Calculated properties

Task: estimate the DFT (r2SCAN) result for Ir₅La₂P₃ in Ibam, No. 72.
Answer: ρ × λ (worst axis) 34.9 ×10⁻¹⁶ Ω m²